At the r2SCAN+rVV10 level, a surface Ti atom (bonded to 5 N, and to Cl of the adsorbate; 0.1 Å below the adsorbate-free surface's top heavy atom; one of 3 alike) beside reacted SiCl4 (split into Cl3Si (on Ti) and Cl (on Ti)) on bare TiN(100) (coverage 0.86 per nm²) (remark: other products may be lower) shows a shortest bond length Ti-N of 2.06 Å, a longest bond length Ti-N of 2.13 Å and a bond length Ti-Cl (to the adsorbate) of 2.68 Å.

At the r2SCAN+rVV10 + transition-state theory with a kT/h prefactor level, a regular Si-Si bond near the interface of SiO2 on Si0.5Ge0.5(001) strained to Si (1.6 Å into the Si0.5Ge0.5 from interface 1, total charge 0, reaction: Si-Si + H2 → Si-H + H-Si) (remark: one path at one site in one model; the reactants have a lower arrangement; not checked against measurements) shows a log10 of the zero-point-corrected forward rate per second (at 125 °C) of -5.6 and a log10 of the zero-point-corrected forward rate per second (at 400 °C) of 2.2.

According to r2SCAN+rVV10, the reaction HfCp(NMe2)3 → Hf(C5H5)(NMe2)2* + NMe2* (HfCp(NMe2)3 = (cyclopentadienyl)tris(dimethylamido)hafnium) at a full inhibitor layer of trichloro(propyl)silane (bound by Si(nPr)Cl3 → SiC3H7Cl2* + Cl*; 2.0 per nm²) on clean copper (111) surface (simulation cell cross-section 1.48 nm²) (remark: not checked against measurements; a product has no bond to the surface, and might desorb; other bonds change too; the inhibitors move aside, over an unknown barrier) has a reaction energy (from the separated reactants to the adsorbed products) of -0.29 eV.

According to HSE06 ΔSCF on r2SCAN+rVV10 geometries, a Cl atom (bonded to Hf of the surface) of reacted SiCl4 (split into Cl3Si (on O) and Cl (on Hf)) on OH-terminated amorphous HfO2 (6.7 OH nm⁻²) (0.84 nm⁻² coverage) (remark: its lab check passed, but had no case like this; one small patch, and a learned potential made the glass; other products may be lower) has a core-level Cl 2p3/2 binding energy (from the vacuum level of the adsorbate-free surface, calibrated to one measured line) of 202.20 eV.

According to RPBE, C at the (11-24)[1-100] symmetric tilt grain boundary in hcp Ru (number of solute atoms per unit GB area = 1.55 nm⁻²) (remark: the same calculation in r2SCAN missed its lab check) has a segregation energy from its most stable site in bulk Ru (negative if bound) (most stable site) of -1.26 eV.

At the r2SCAN with semicore states level, a Zn atom (bonded to 4 O at 1.88 to 2.36 Å) in InGaZnO4 in a low-density amorphous state at 5.24 g/cm³ (defect-free quenched configuration #3) (remark: such values missed their lab check; a learned potential made the glass) shows a quadrupole coupling C_Q of ⁶⁷Zn of 34.7 MHz.

According to r2SCAN+rVV10, polar orthorhombic (Pca21) ZrO2 with Zn on 3.12% of the cation sites and Mo on 3.12% of the cation sites (stress-free, one quasi-random Zr30ZnMoO64 cell) has an effective coordination number of Zn of 5.4, a mean bond length of Zn of 2.128 Å, an effective coordination number of Zr of 6.7, a mean bond length of Zr of 2.142 Å, an effective coordination number of Mo of 5.9 and a mean bond length of Mo of 1.954 Å.

At the rev-vdW-DF2//r2SCAN+rVV10 level, MoOF4 adsorbed on a full inhibitor layer of acetic acid (bound by AcOH → C2H3O2* + ½ H2; 7.4 per nm²) on clean tungsten (110) surface (simulation cell cross-section 1.48 nm²) (remark: not checked against measurements; the adsorbed precursor is ionized, so this holds only at about one per cell) shows a molecular adsorption energy (negative if bound) of -1.23 eV.

At the r²SCAN level, O trapped at a vacancy of Ni in Ni3Si (space group Pm-3m) (O next to 1 Si and 2 Ni) shows a Bader charge of O of -1.30 e and a Bader volume of O of 9.6 Å³.

At the r2SCAN+rVV10//rev-vdW-DF2 level, the Ni/Si-terminated NiSi(010) surface with an adsorbed CHC layer (lattice constants b < a < c) (cell cross-section 1.16 nm^2) (remark: not checked against measurements; the surface itself rearranges; at best metastable in rev-vdW-DF2) shows a mean formation energy per adsorbate (11.3 per nm², against CH4(g) and H2(g)) of 3.95 eV.

According to r2SCAN+rVV10, the reaction SbH3(g) → SbH2* + H* (dissociative adsorption; SbH2 goes to the Si atom and H to the Ge atom) at the two atoms of one dimer (bare Si and bare Ge) on clean Si(001)-2x1 (periodic surface cell, 2.36 nm²) (remark: this method missed its lab check on barriers; a lower path may exist) has an activation barrier (from the adsorbed state) of 0.62 eV, a transition-state energy (relative to the separated reactants) of -0.41 eV and a reverse barrier of 1.83 eV.

According to r2SCAN with HSE06 band edges, Fe_C in zincblende silicon carbide (remark: a further charge may be stable; this method missed its lab check) has a highest stable charge of 3 e and a lowest stable charge of 0.00 e.

At the r²SCAN level, a vacancy on an O site in a stack of amorphous HfO2 with Ti3AlC(001) electrodes on both sides (N = 7.2×10¹³ cm⁻², a-HfO2 site coordinated to 4 Hf, 5.3 Å from the electrode's outermost plane at interface 2) (remark: one site in one model) shows a number of Bader electrons that the electrode gains from the defect of 0.01 and a shortest distance across the vacancy, Hf-Hf of 3.28 Å.

According to transition-state theory on rev-vdW-DF2//r2SCAN+rVV10, the reaction Cl* + SiMe3* → SiMe3Cl (ligand's removal by a reducing agent's fragment; following SiMe3Cl → SiMe3* + Cl*; the grafted Si is bonded to one Ir of the surface) on adsorbate-free Ir(111) (periodic surface cell, 1.02 nm²) (remark: not checked against measurements) has a log10 of the rate constant of crossing the barrier in s⁻¹ (100 °C) of -6.0, a log10 of the rate constant of crossing the barrier in s⁻¹ (200 °C) of -2.1, a log10 of the rate constant of crossing the barrier in s⁻¹ (300 °C) of 0.5 and a log10 of the rate constant of crossing the barrier in s⁻¹ (400 °C) of 2.3.

At the r2SCAN on r2SCAN+rVV10 geometries level, adsorbed atomic O on α-cristobalite SiO2(101) with 2.4 OSiMe3 and 2.4 OH per nm² (coverage 0.61 per nm²) (remark: one of several forms of this termination; at best metastable, as a reacted form is lower; a bond of the surface opens) shows a shift of the vacuum level by the adsorbate (relative to the adsorbate-free surface) of -0.02 eV.

According to HSE06-D3(BJ)//r2SCAN+rVV10, the reaction Zn* + F* + H(Me2amd)(g) → Zn(Me2amd)* + HF(g) (Me2amd = N,N'-dimethylacetamidinate) at a top Zn atom (originally bonded to 4 F and 1 O) on F-terminated wurtzite ZnO(10-10) with 11.9 F/nm² (1.34 nm^2 surface supercell) (remark: not checked against measurements; the surface is metastable, as it has a lower form) has a reaction energy of the ligand's uptake of -0.47 eV.

According to rev-vdW-DF2, solid Ga(PMe3)H3 (2 formula units per primitive cell of the P21/m molecular crystal) (remark: this method missed its lab check on differences between like compounds; probably too high, as the crystal has no thermal expansion or disorder) has a sublimation entropy at 298 K and 1 bar of 193 J/(mol K).

At the PBE0-D3(BJ)/SMD//B3LYP-D4 level, the oxidation of the Si–Si bond in the silicon cluster model Si(SiH3)2(OH)-SiH3 by HO2⁻ in aqueous solution (oxidation via a stepwise pathway, no additional explicit solvent water, etchant at 1 M) (remark: this method missed its lab check; with so few waters the separated reactants lie too high, so the etchant seems too reactive) shows a Gibbs energy barrier at 25 °C (largest rise from the reactants or any minimum reached first) of 50.0 kJ/mol and a log10 of the Eyring rate per bond in s⁻¹ (25 °C, 1 mol/L of etchant) of 4.0.

According to r²SCAN, Cl on O's site in amorphous In-Ga-Zn oxide (In:Ga:Zn = 3:1:1) (charge +1, as a chloride ion, with Cl bonded to In at 2.50 Å, Zn at 2.59 Å, In at 2.62 Å, Zn at 2.74 Å, In at 2.77 Å) (remark: a learned potential made the glass) has a highest harmonic wavenumber of the defect's atoms, with the host held of 284 cm-1 and a Bader charge of that Cl of -0.64 e.

At the optB88-vdW//rev-vdW-DF2 level, Co/Si-terminated CoSi(100) with adsorbed CH3CH2C (remark: the same calculation in rev-vdW-DF2 missed its lab check) shows a formation energy (against CH4(g) and H2(g)) of 2.25 eV.

At the r2SCAN + a Boltzmann size-effect model level, CrB-type nickel monoboride (single-crystalline, (111) top surface, in-plane current with I ⟂ [1-10], specularity parameter p = 0 at all surfaces) (remark: not checked against measurements; its bulk resistivity comes from a calculation that missed its lab check) shows a thin-film resistivity at 295 K (5 nm thick) of 16.6 μΩ cm, a thin-film resistivity at 295 K (10 nm thick) of 13.2 μΩ cm and a thin-film resistivity at 295 K (20 nm thick) of 11.4 μΩ cm.

According to scalar-relativistic ωB97M-V, the Mg–Sn pair (neutral atoms, isolated) (energies in the center-of-mass system, collision at zero impact parameter, lowest state found) (remark: not checked against measurements) has a distance of closest approach (at 1000 eV) of 0.523 Å and a distance of closest approach (at 3000 eV) of 0.3523 Å.

According to r2SCAN+rVV10, a vacancy of Se beside a vacancy of Se in the same plane in free-standing monolayer SnSe (puckered) (remark: one charge is never the lowest in HSE06 (negative U); an unsure charge correction; such values missed their lab check) has a transition level above valence band (-1/-2) of 0.98 eV, a transition level below conduction band (-1/-2) of 0.41 eV and a transition level relative to the vacuum level (-1/-2) of -3.67 eV.

According to B2GP-PLYP-D3(BJ)//ωB97X-D3(BJ), the gas-phase dissociation CoHF2 → CoHF + F (remark: not checked against measurements; spin-contaminated) has a bond dissociation energy at 0 K of 3.33 eV.

According to ωB97M-V/SMD//B3LYP-D4, the aqueous oxidation of the Si-Sb bond of SiH2(OH)-SbH2 (a cluster model of antimony-doped silicon) by H2O2 (3 further explicit waters, etchant at 1 mol/L, an alternative to the lowest path found, one-step oxidation) (remark: this method missed its lab check) has a Gibbs energy barrier at 25 °C (largest rise from the reactants or any minimum reached first) of 99.8 kJ/mol.

At the r²SCAN level, a Zn atom (neighbours O at 1.94, 2.02 and 2.02 Å; nearest metal Zn at 2.73 Å; 1.82 Å from the defect) at an O vacancy (charge +1; the missing O was bonded to 1 Ga and 2 Zn; nearest metals Zn at 1.7 Å, Zn at 1.8 Å, Ga at 2.5 Å, Zn at 2.7 Å and Zn at 2.8 Å) in gallium zinc oxide (amorphous, 1 Ga per 5 Zn) (remark: a learned potential made the glass; this form is never the stable one in HSE06) shows a net s spin on the atom (in its PAW sphere) of 0.044 electrons, a net p spin on the atom (in its PAW sphere) of 0.050 electrons and a net d spin on the atom (in its PAW sphere) of 0.015 electrons.

According to ωB97X-D3(BJ), gaseous ZrF4(NMe3)⁻ (doublet, anion of: tetrafluoro(trimethylamine)zirconium) (remark: the ion is at best metastable) has a zero-point energy of 3.536 eV.

At the r2SCAN on HSE06 geometries level, Ga on N's site in wurtzite GaN (space group P63mc) (charge +2, spin 1, about C3v symmetry, nucleus: Ga with 4 N at 1.92 to 1.95 Å, 5.01 Å from the atom with the most spin, mean of 6 alike) shows a quadrupole coupling eQVzz/h of ⁶⁹Ga of -9.24 MHz and a net spin on the atom (in its Voronoi cell) of 0.008 electrons.

At the LDA on r2SCAN+rVV10 geometries level, W in place of Hf at the 180° domain wall on (010) in polar orthorhombic (Pca21) HfO2 (with the tetragonal pattern reversed and the polar layers in register, which is locally Pbca, charge +2, defect at (0, 0, 0) of the non-polar parent's cell, one defect per 53 Å² of wall) (remark: not checked against measurements; uncorrected for its images' field, which can attract the wall) shows a binding energy to the wall (positive if they attract) of -0.009 eV and a size of its energy difference between the two domains of 0.001 eV.

At the r2SCAN+rVV10//rev-vdW-DF2 level, C2 on Mo(321) (remark: the same calculation in rev-vdW-DF2 missed its lab check) shows a formation energy (against CH4(g) and H2(g)) of 1.85 eV.

At the optB86b-vdW level, the InSe/InSe bilayer at 0° twist with its top layer translated halfway from AbbA BccB to AbbA CaaC registry (P⊥ = 2 GPa, sites bottom → top, anions uppercase) (remark: not checked against measurements; sensitive to the choice of valence shells) shows an energy (enthalpy) relative to AbbA BccB stacking of 43.76 meV per unit cell and an interlayer spacing between the facing atomic planes of 2.854 Å.

At the rev-vdW-DF2 level, a single Cu adatom on θ-TaN(0001), with a full layer of NH in the places of the next N (remark: an idealized termination) shows a distance to the nearest N atom (at the easiest hop's saddle) of 2.12 Å, a height above the clean surface's outermost atom (at the easiest hop's saddle) of 0.29 Å, a Bader charge (at the easiest hop's saddle) of 0.41 e and a magnitude of its Hirshfeld spin moment (at the easiest hop's saddle) of 0.00 μB.